First-principles data

r2SCAN+rVV10 predicts that HgTl₂GeCl₆ in No. 2 has an electric field gradient V_zz at Hg of 6.30 ×10²¹ V/m², a Hg quadrupolar asymmetry parameter η_Q of 0.19, a magnitude of C_Q(Hg) of 59.0 MHz and a highest zero-field quadrupole resonance frequency of the Hg nuclei of 29.7 MHz. r2SCAN gives Ir₂Ba₃O₇ in No. 139 an electric field gradient V_zz at Ir of -7.78 ×10²¹ V/m², an Ir quadrupolar asymmetry parameter η_Q of 0.00, a magnitude of C_Q(Ir) of 153 MHz and a highest zero-field quadrupole resonance frequency of the Ir nuclei of 76.7 MHz. r2SCAN predicts that IrBiAc₂O₈ in No. 2 has an electric field gradient V_zz at Ir of -7.53 ×10²¹ V/m², an Ir quadrupolar asymmetry parameter η_Q of 0.63, a magnitude of C_Q(Ir) of 149 MHz and a highest zero-field quadrupole resonance frequency of the Ir nuclei of 79.1 MHz. r2SCAN predicts that PtIrRhTi in No. 47 has an electric field gradient V_zz at Ir of -7.48 ×10²¹ V/m², an Ir quadrupolar asymmetry parameter η_Q of 0.01, a magnitude of C_Q(Ir) of 147 MHz, a highest zero-field quadrupole resonance frequency of the Ir nuclei of 73.7 MHz, an electric field gradient V_zz at Pt of 4.94 ×10²¹ V/m² and a Pt quadrupolar asymmetry parameter η_Q of 0.87. r2SCAN predicts that Au₃Pd₂Mn₃ in No. 189 has an electric field gradient V_zz at Au of -7.10 ×10²¹ V/m², an Au quadrupolar asymmetry parameter η_Q of 0.03, a magnitude of C_Q(Au) of 94.0 MHz and a highest zero-field quadrupole resonance frequency of the Au nuclei of 47.0 MHz. r2SCAN predicts that Ir₃Ti₂Hf in No. 123 has an electric field gradient V_zz at Hf of -11.9 ×10²¹ V/m², a magnitude of C_Q(Hf) of 974 MHz and a highest zero-field quadrupole resonance frequency of the Hf nuclei of 209 MHz. r2SCAN predicts that IrBaO₄ in No. 2 has an electric field gradient V_zz at Ir of -26.8 ×10²¹ V/m² and an Ir quadrupolar asymmetry parameter η_Q of 0.86. r2SCAN+rVV10 gives C₁₆H₁₈Au₂Cl₂S₂ in No. 14 an electric field gradient V_zz at Au of -50.1 ×10²¹ V/m², an Au quadrupolar asymmetry parameter η_Q of 0.13, a magnitude of C_Q(Au) of 662 MHz and a highest zero-field quadrupole resonance frequency of the Au nuclei of 332 MHz.